[r2SCAN] Pd₂Au₂Cu (110) in C2/m, thickness t = 3.5 Å: density of electronic states g(E) within roughly 0.2 eV on either side of the Fermi level = 0.500 states/eV per atom
[BEEF-vdW] In₂GaSb₃ in P2₁, aluminum incorporated on the gallium sublattice, sublattice concentration 1/4 (remark: doubtful: it includes the strain energy of another functional's geometry): substitution energy E_sub = 0.0 eV
[HSE06] BaAuSn in P-6m2, (11-20) surface, 7.3 Å film (remark: doubtful: it includes the strain energy of another functional's geometry): surface energy per unit area = 0.7 J m⁻²
[GAM] Sc₂IrAl in Fm3̄m, hafnium incorporated on the scandium sublattice, sublattice concentration 1/16: density of electronic states g(E) within roughly 0.4 eV on either side of the Fermi level = 0.500 states/eV per atom
[HSE06] CaLa3Ti4O12 in Pm, neutral O vacancy (site 2 of 8), 40-atom cell, from the pure elements (remark: doubtful: it includes the strain energy of another functional's geometry): formation energy E_f = 6.2 eV
[r2SCAN] Li₂MgSnSe₃S in Pc: mean atomic volume = 25 Å^3/atom
[r2SCAN] TlInF₃ (010) in C2/m, thickness t = 8.7 Å: surface energy per unit area = 0.3 J m⁻²
[HISS] K₂PdS₂ in Pbam: calculated bandgap energy = 2.8 eV
[r2SCAN] Pt₇Ag₅ in Cm: lattice parameter a = 9.328 Å, unit-cell edge length b = 2.786 Å, c lattice constant = 14.94 Å
[rMS-RPBEl] Cs2LiTlCl6 in Fm-3m, neutral Cs vacancy, 30-atom cell: largest atomic spin magnetic moment = 0.086 μB
[PBEsol] In2Ga2BAs5 in I-4m2: mean atomic volume = 23 Å^3/atom
[r²SCAN+rVV10] AuBiAs in P213, (001) surface, 9.8 Å film: surface energy per unit area = 0.6 J m⁻²
[r²SCAN+rVV10] alpha-CuInSe₂, nickel incorporated on the copper sublattice, x_Ni = 25%: total spin magnetic moment of the cell = 1.042 μB, largest atomic spin magnetic moment = 0.889 μB
[r²SCAN+SOC] CaLaSe₂ (001) in I4₁/amd, thickness t = 8.9 Å: calculated bandgap energy = 0.0 eV
[MACE-MPA-0 (machine-learned potential)] Ta₄Mn in I4/m: formation energy = -0.1 eV/atom
[PBEsol] VCo₆Ge₆ in P6/mmm: total magnetic moment per atom = 0.1 μB/atom
[r²SCAN+SOC] CrB-type ZrAl in Cmcm, Hf substituting for Zr, 1 in 12 (remark: doubtful: it includes the strain energy of another functional's geometry): substitution energy E_sub = 0.2 eV
[PBEsol] Ce₃SnS₈ in Pm3̄m: mean atomic volume = 22 Å^3/atom
[HSE03] NbPd₂ (010) in Immm, thickness t = 9.8 Å: calculated bandgap energy = 0.0 eV
[SG4] Ag₃Cu (0001) in P6₃/mmc, thickness t = 9.1 Å: surface energy per unit area = 1.1 J m⁻²
[r²SCAN+rVV10] PtTeSeS₃ in P1̄: D_calc = 6.099 g/cc, mean nearest-neighbour distance = 2.471 Å, lattice parameter a = 6.139 Å, unit-cell edge length b = 7.370 Å, c lattice constant = 7.376 Å, avg. distance from Se to its 3 NNs = 2.621 Å
[HSE06] VCoNi₂ in P4/mmm (remark: doubtful: the average over energy may be far from the value at the Fermi level itself, and can even change the other way): density of electronic states g(E) within roughly 0.4 eV on either side of the Fermi level = 0.510 states/eV per atom
[PET-OMat-S+D3(BJ) (machine-learned potential)] Mo₂S₂SeTe in P3m1, neutral antisite tellurium on the sulfur sublattice (site 2 of 2), 24-atom cell, chemical potentials of the pure elements: formation energy E_f = 1.2 eV
[r2SCAN] WMo4Si3 in I4/mcm, (101) surface, 6.6 Å film: mean nearest-neighbour distance = 2.525 Å, height difference between the highest and lowest nuclei in the film = 5.311 Å, smallest interatomic separation = 2.453 Å
[PBEsol] Mg₂Y₃Au₃In in Amm2: calculated bandgap energy = 0.0 eV
[r2SCAN] La₂Cu₄Ga₃Sn in C222: density of electronic states g(E) within roughly 0.4 eV on either side of the Fermi level = 0.493 states/eV per atom
[r²SCAN+D3(BJ)] SnTeS₄ in C2/m, two-dimensional (2D) nanosheet, 2-layer stack: calculated minimum direct energy gap = 1.134 eV
[r²SCAN-L] Ni7In3 in C2/m (remark: doubtful: the average over energy may be far from the value at the Fermi level itself, and can even change the other way): density of electronic states g(E) within roughly 0.2 eV on either side of the Fermi level = 0.763 states/eV per atom
[RPA@r²SCAN] TaV₂N₃ in R32: formation energy = -1.2 eV/atom
[MACE-MPA-0 (machine-learned potential)] Ni₃InAl₂ (110) in P4/mmm, thickness t = 8.3 Å: surface energy per unit area = 1.2 J m⁻²
[r2SCAN] Mg₂ZnGa₉ in P4/mmm, neutral magnesium vacancy, 24-atom cell, chemical potentials of the pure elements: formation energy E_f = 0.5 eV
[HSE06] RhNiAl₂ in P4/mmm, neutral antisite rhodium on the aluminum sublattice (site 1 of 2), 24-atom simulation cell (remark: doubtful: the average over energy may be far from the value at the Fermi level itself, and can even change the other way): density of electronic states g(E) within roughly 0.4 eV on either side of the Fermi level = 0.353 states/eV per atom